Computed values

formula & symmetry & case & method & result \\
\hline
Y₆NiGe₂ & P6̄2m & -1% (101̄0) biaxial strain & PET-OMAD-S (machine-learned potential) & total energy per atom referenced to zero strain 1.383 meV per atom; mean in-plane normal stress in the tension-positive convention -0.930 GPa \\
C₂ZnN₂Se₂ & C2/m & under 0.5 GPa pressure & HSE06+D3 & average volume per atom 19 Å3/atom \\
RuIr₈ & I4/mmm & - & MGGAC & near-Fermi-level density of states (DOS, window half-width ≈ 0.2 eV) 0.799 states/eV per atom \\
Zr₃Ti₃Sn₂Pb & P6̄2m & - & r2SCAN & ΔEf -0.4 eV/atom \\
Ni₂In & Cmcm & +3% strain applied along the [100] axis & r2SCAN & optical reflectance for 589 nm light 56.38 %; n at 589 nm 1.851; absorption index k at 589 nm 2.974; n at 193 nm 1.325; absorption index k at 193 nm 2.262 \\
KAsS₃ & Immm & - & HSE06 & calculated E_gap 2.3 eV \\
CrV₂MoN₄ & P3̄m1 & (0001)-plane biaxial strain: +2%, cell clamped out of plane & PBEsol & near-Fermi-level density of states (DOS, window half-width ≈ 0.2 eV) 0.401 states/eV per atom; total energy per atom referenced to zero strain 16.97 meV per atom; mean in-plane normal stress in the tension-positive convention 15.39 GPa \\
GeHfO₃ & Pm3̄m & under 12 GPa pressure & HSE06 & calculated E_gap 2.8 eV \\